Simulation summary

Crystal & Case & Theory & Remark & Harmonic freq. (intensity-weighted avg.) [cm-1] \\
\hline
hydroxylated α-cristobalite SiO$_{2}$(101) (single silanols, 4.9 OH/nm²) & band of the Si-O stretch of OH bonded to Si (mixed with the motion of the slab's own bonds; the lower in wavenumber of 2 such; 2 modes per cell) at the reacting site after the step O-SiMe3* + SiCl4 → O-SiCl3* + SiMe3Cl (earlier: SiMe3(NMe2) binds at O-H and loses NMe2 as HNMe2), 1.6 nm² cell & rev-vdW-DF2 & such values missed their lab check in r2SCAN+rVV10; the product may have lower forms & 915 \\